Calculated properties

[r2SCAN] tetragonal GaZn2PdBa (space group No. 123): mean atoms-in-molecules (AIM) basin volume for Ba = 28.6 Å^3, mean atoms-in-molecules (AIM) basin volume for Pd = 22.4 Å^3, mean atoms-in-molecules (AIM) basin volume for Zn = 21.1 Å^3, mean atoms-in-molecules (AIM) basin volume for Ga = 23.3 Å^3
[r2SCAN] monoclinic Cr4Ta2Ge3C3 (space group No. 15): mean atoms-in-molecules (AIM) basin volume for Ta = 12.5 Å^3, mean atoms-in-molecules (AIM) basin volume for Cr = 9.3 Å^3, mean atoms-in-molecules (AIM) basin volume for Ge = 17.9 Å^3, mean atoms-in-molecules (AIM) basin volume for C = 10.8 Å^3
[r2SCAN] CaLaPt2 (space group Amm2): mean atoms-in-molecules (AIM) basin volume for Ca = 13.6 Å^3, mean atoms-in-molecules (AIM) basin volume for La = 21.9 Å^3, mean atoms-in-molecules (AIM) basin volume for Pt = 30.3 Å^3
[r2SCAN+rVV10] triclinic C16H12Cl2HgN4O2 (space group No. 2): mean atoms-in-molecules (AIM) basin volume for Hg = 21.4 Å^3, mean atoms-in-molecules (AIM) basin volume for C = 9.4 Å^3, mean atoms-in-molecules (AIM) basin volume for O = 18.1 Å^3, mean atoms-in-molecules (AIM) basin volume for N = 13.8 Å^3, mean atoms-in-molecules (AIM) basin volume for H = 5.5 Å^3, mean atoms-in-molecules (AIM) basin volume for Cl = 31.0 Å^3
[r2SCAN] tetragonal ZnNb4Ta3 (space group No. 123): mean atoms-in-molecules (AIM) basin volume for Ta = 18.7 Å^3, mean atoms-in-molecules (AIM) basin volume for Nb = 17.0 Å^3, mean atoms-in-molecules (AIM) basin volume for Zn = 15.6 Å^3
[r2SCAN] monoclinic Ga2IrMg8 (space group No. 12): mean atoms-in-molecules (AIM) basin volume for Mg = 7.6 Å^3, mean atoms-in-molecules (AIM) basin volume for Ir = 59.1 Å^3, mean atoms-in-molecules (AIM) basin volume for Ga = 46.7 Å^3
[r2SCAN] tetragonal Rh3MgSc4 (space group No. 123): mean atoms-in-molecules (AIM) basin volume for Sc = 11.3 Å^3, mean atoms-in-molecules (AIM) basin volume for Mg = 7.5 Å^3, mean atoms-in-molecules (AIM) basin volume for Rh = 29.7 Å^3
[r2SCAN] monoclinic AlCoLa (space group No. 14): mean atoms-in-molecules (AIM) basin volume for La = 23.5 Å^3, mean atoms-in-molecules (AIM) basin volume for Co = 24.6 Å^3, mean atoms-in-molecules (AIM) basin volume for Al = 15.1 Å^3
[r2SCAN] tetragonal Ni12Sc (space group No. 139): mean atoms-in-molecules (AIM) basin volume for Sc = 10.4 Å^3, mean atoms-in-molecules (AIM) basin volume for Ni = 11.6 Å^3
[r2SCAN] orthorhombic ZnCuNi14 (space group No. 38): mean atoms-in-molecules (AIM) basin volume for Ni = 10.7 Å^3, mean atoms-in-molecules (AIM) basin volume for Cu = 10.6 Å^3, mean atoms-in-molecules (AIM) basin volume for Zn = 10.3 Å^3
[r2SCAN] tetragonal Au2ZrSc (space group No. 123): mean atoms-in-molecules (AIM) basin volume for Sc = 11.1 Å^3, mean atoms-in-molecules (AIM) basin volume for Zr = 14.6 Å^3, mean atoms-in-molecules (AIM) basin volume for Au = 26.6 Å^3
[r2SCAN] SrCa4Zn5 (space group P4/mmm): mean atoms-in-molecules (AIM) basin volume for Sr = 21.4 Å^3, mean atoms-in-molecules (AIM) basin volume for Ca = 15.6 Å^3, mean atoms-in-molecules (AIM) basin volume for Zn = 33.9 Å^3
[r2SCAN+U] orthorhombic Ga2MnAsO8 (space group No. 65): mean atoms-in-molecules (AIM) basin volume for Mn = 6.7 Å^3, mean atoms-in-molecules (AIM) basin volume for Ga = 6.7 Å^3, mean atoms-in-molecules (AIM) basin volume for As = 5.9 Å^3, mean atoms-in-molecules (AIM) basin volume for O = 11.2 Å^3
[r2SCAN+rVV10] monoclinic TlAsBr4 (space group No. 15): mean atoms-in-molecules (AIM) basin volume for Tl = 31.7 Å^3, mean atoms-in-molecules (AIM) basin volume for As = 17.4 Å^3, mean atoms-in-molecules (AIM) basin volume for Br = 36.1 Å^3
[r2SCAN] hexagonal RbGa3Se2O6F6 (space group No. 186): mean atoms-in-molecules (AIM) basin volume for Rb = 28.9 Å^3, mean atoms-in-molecules (AIM) basin volume for Ga = 6.6 Å^3, mean atoms-in-molecules (AIM) basin volume for Se = 16.1 Å^3, mean atoms-in-molecules (AIM) basin volume for O = 15.2 Å^3, mean atoms-in-molecules (AIM) basin volume for F = 14.2 Å^3
[r2SCAN] tetragonal InZn4Y5 (space group No. 123): mean atoms-in-molecules (AIM) basin volume for Y = 17.8 Å^3, mean atoms-in-molecules (AIM) basin volume for Zn = 27.7 Å^3, mean atoms-in-molecules (AIM) basin volume for In = 34.3 Å^3